Calculated properties

Calculations on the reaction CH3* → CH2* + H* on Si-terminated CoSi2(111) precovered with 5.4 CH3 per nm² (supercell area of 1.12 nm²) with harmonic transition-state theory on rev-vdW-DF2 (remark: this method missed its lab check on clean surfaces' barriers; the surface itself rearranges; counts from the reactant's rearranged layer) yield a 300 °C reverse rate constant per site at unit coverages, log10(k/s⁻¹) of 8.5.
With LAK on r2SCAN geometries, we obtain for O-doped InAlP2 (P4̅m2), 6.25% O_P, 1.4×10²¹ cm⁻³ (atomically ordered alloy, neutral dopants on a regular lattice, r2SCAN cell of the dopant-free crystal, SOC off) (remark: not checked against measurements) a total spin moment per impurity of 1 μB, an atom-resolved magnetic moment M(O) of 0.09 μB and a magnetic moment on the neighbours of O of 0.27 μB.
With HSE06 on r2SCAN geometries, we obtain for an O atom (bonded to 1 In and 3 Zn; 3.42 Å from the defect) at an O vacancy (charge 0; the missing O was bonded to 2 In and 2 Zn; nearest metals Zn at 2.1 Å, Zn at 2.2 Å, In at 2.3 Å, In at 2.6 Å and Zn at 3.3 Å) in amorphous InZnO_x (In/Zn = 1/2) (remark: such values missed their lab check; a learned potential made the glass) a ¹⁷O quadrupolar coupling constant C_Q of 1.66 MHz.
With DD-r2SCAN, we obtain for F on O's site next to Li on Zn's site in InGaZnO4 [P2/m] (with its cations ordered, on the O site with 3 In + 1 Zn neighbours at a mean 2.12 Å, net spin 1 μB at charge +1 and 0 μB at charge 0, in a metastable form at charge +1) (remark: such values missed their lab check) a ħΩ (charge +1, +1/0 configuration coordinate) of 30 meV, a Franck–Condon shift dFC in charge state 0, from the geometry of charge state +1 of 1.35 eV, a SHR in charge state 0, from the geometry of charge state +1 of 36, a ħΩ (charge 0, +1/0 configuration coordinate) of 34 meV and a 0 K emission peak width (FWHM) for capture of a CBM electron by the +1 charge state of 0.55 eV.
With transition-state theory on HSE06-D3(BJ)//r2SCAN+rVV10, we obtain for the etch step (*CH2)2(*O)SiF + H2O(g) → (*CH2)2SiF(OH) + *OH (H2O breaking the Si-O back bond; CH2 in place of two of the site's O neighbours) on α-cristobalite SiO2(101) with 4.9 single silanols per nm² (1.63 nm² cell) (remark: r2SCAN+rVV10 missed its lab check on barriers) a log₁₀[r(1 Torr, 25 °C)/s⁻¹] for reaction from the gas phase (r per free site) of -19.4, a log₁₀[r(1 Torr, 250 °C)/s⁻¹] for reaction from the gas phase (r per free site) of -10.4, a log₁₀[r(1 Torr, 600 °C)/s⁻¹] for reaction from the gas phase (r per free site) of -5.5, a base-10 logarithm of the first-order rate constant in s⁻¹ for reaction of the adsorbed reactant at 25 °C of -19.0, a base-10 logarithm of the first-order rate constant in s⁻¹ for reaction of the adsorbed reactant at 250 °C of -5.9 and a base-10 logarithm of the first-order rate constant in s⁻¹ for reaction of the adsorbed reactant at 600 °C of 1.0.
Calculations on the splitting of the Si–Si linkage of SiH3-SiH3 (a cluster representing silicon) by HF dissolved in water (4 extra explicit H2O, [etchant] = 1 M, associative pathway) with r2SCAN-D4/SMD//B3LYP-D4 (remark: this method missed its lab check; the change with temperature is unreliable; a structure keeps a stray imaginary mode) yield a common logarithm of the transition-state theory (TST) rate per bond per second in 1 molar etchant at 80 °C of -2.7.
With RPBE ΔSCF on r2SCAN+rVV10 geometries, we obtain for a C atom (bonded to H, 2 C and Ru, and to Mo of the surface; C-C 1.43 to 1.50 Å, C-Ru 2.25 Å, C-surface Mo 2.55 Å) of intact adsorbed (benzene)(1,3-cyclohexadiene)ruthenium on uncovered (110) face of molybdenum (surface concentration Γ = 0.89 nm⁻²) (remark: its lab check passed, but had no case like this; partly dissociated, with a bond stretched by over 18%) a binding energy of the C 1s photoemission line (zero at the Fermi level, calibrated using one measured line) of 284.41 eV.
With ωB97M-V/SMD//B3LYP-D4, we obtain for aqueous Al-N scission with HCl as the etching species (AlF2(H2O)-NHAl(OH)2(H2O) cluster for AlN) (via initial addition of the incoming ligand to the metal, 1 M etchant as a preformed complex, 3 added explicit waters) (remark: this method missed its lab check; the change with temperature is unreliable; the metal has fewer neighbors than in many solids, so may react far more easily than its film; the metal may hold too few waters; ωB97M-V's barriers on metals are below measured ones; forms with a further bridge, which can be much lower, were left out) a Gibbs free energy of activation ΔG‡ at 80 °C for the greatest climb from the reactants or any previously reached minimum of 73.4 kJ/mol and a log10 of the Eyring rate constant per bond (s⁻¹) at 80 °C and 1 M preassociated etchant of 2.0.